Within rVV10, ZrSi (Fm-3m, No. 225) (lattice parameters set to ZrAs values) is found to have an elastic stiffness coefficient c44 of 24.10 GPa.
Be2TaVB2 (P-6m2) was studied in MACE-MPA-0 (machine-learned potential), where its elastic stiffness coefficient c44 equals 284.4 GPa, its Voigt-Reuss-Hill Poisson ratio ν_VRH equals 0.188, its longitudinal wave speed cL in a polycrystal equals 8.947 km s⁻¹, its transverse wave speed cT in a polycrystalline solid equals 5.548 km s⁻¹ and its Debye temperature from elastic constants equals 868.5 K.
Within PET-MAD-S 1.6 (machine-learned potential), ordered PbGe0.5Sn0.5 (R3m, No. 160) is found to have an elastic stiffness coefficient c44 of 13.84 GPa, a Voigt-Reuss-Hill Poisson ratio ν_VRH of 0.329, a longitudinal wave speed cL in a polycrystal of 2.945 km s⁻¹, a transverse wave speed cT in a polycrystalline solid of 1.488 km s⁻¹ and a Debye temperature from elastic constants of 151.2 K.
Within SevenNet-0 (machine-learned potential), ordered Hg0.125Mg0.875S0.75Te0.25 (P3m1, No. 156) is found to have an elastic stiffness coefficient c44 of 14.58 GPa, a Voigt-Reuss-Hill Poisson ratio ν_VRH of 0.338, a longitudinal wave speed cL in a polycrystal of 4.536 km s⁻¹, a transverse wave speed cT in a polycrystalline solid of 2.244 km s⁻¹ and a Debye temperature from elastic constants of 252.6 K.